{"compound": "(100) silicon with a 2×1 dimer reconstruction and every dimer atom singly H-terminated", "system": "etch step (*Si)2(*SiH)SiBr + HF(g) → (*Si)2SiBrF + *SiH2 (HF breaking the Si-Si dimer bond), supercell cross-section 1.18 nm²", "method": "transition-state theory on HSE06-D3(BJ)//r2SCAN+rVV10", "remark": "r2SCAN+rVV10 missed its lab check on barriers", "log10 of the rate of crossing the barrier in s⁻¹ (from the gas at 1 Torr, per free site, 25 °C)": -21.8, "log10 of the rate of crossing the barrier in s⁻¹ (from the gas at 1 Torr, per free site, 250 °C)": -11.1, "log10 of the rate of crossing the barrier in s⁻¹ (from the gas at 1 Torr, per free site, 600 °C)": -5.3, "log10 of the rate constant of crossing the barrier in s⁻¹ (from the adsorbed state, 25 °C)": -16.7, "log10 of the rate constant of crossing the barrier in s⁻¹ (from the adsorbed state, 250 °C)": -4.2, "log10 of the rate constant of crossing the barrier in s⁻¹ (from the adsorbed state, 600 °C)": 2.4}
{"compound": "amorphous SiO2 with 4.1 Si-CH3 per nm²", "system": "etch step (*O)2Si(CH3)2 + H2O(g) → (*O)Si(CH3)2(OH) + *OH (H2O breaking the Si-O back bond), at the Si that starts bonded to O at 1.64, O at 1.65, C at 1.84 and C at 1.85 Å, whose 1.64 Å bond breaks, 1.45 nm² cell", "method": "transition-state theory on HSE06-D3(BJ)//r2SCAN+rVV10 with a CCSD(T) cluster correction", "remark": "r2SCAN+rVV10 missed its lab check on barriers; a higher saddle may lie on the way; may include the release of crowding strain; one patch of a glass that a learned potential made; one site of one small amorphous model", "log10 of the rate of crossing the barrier in s⁻¹ (from the gas at 1 Torr, per free site, 25 °C)": -19.7, "log10 of the rate of crossing the barrier in s⁻¹ (from the gas at 1 Torr, per free site, 250 °C)": -10.3, "log10 of the rate of crossing the barrier in s⁻¹ (from the gas at 1 Torr, per free site, 600 °C)": -5.2, "log10 of the rate constant of crossing the barrier in s⁻¹ (from the adsorbed state, 25 °C)": -15.8, "log10 of the rate constant of crossing the barrier in s⁻¹ (from the adsorbed state, 250 °C)": -4.1, "log10 of the rate constant of crossing the barrier in s⁻¹ (from the adsorbed state, 600 °C)": 2.1}